DFT results

* Ga2S3 (Imm2), Mg_Ga center: r2SCAN with HSE06 band edges E(0/1-) - E_VBM 0.83 eV, E_CBM - E(0/1-) 1.75 eV
* LuTlSe2 (R-3m), (01-12) surface, Se termination above TlLu, from the bulk band edges: hybrid DFT (HSE06) CBM depth below vacuum 3.80 eV
* CuHg2GaTe4 (I-4), (102) surface, ending in half a plane of Te over CuHg2GaTe3: r2SCAN+rVV10 mean E_surf 0.44 J/m^2, mean direction-averaged surface stress (tensile positive) 0.3 N/m
* Mg4Se3S (Pmn21), V_S center: hybrid DFT (HSE06) (remark: further charges may be stable) E(2+/0) - E_VBM 2.04 eV, E_CBM - E(2+/0) 1.82 eV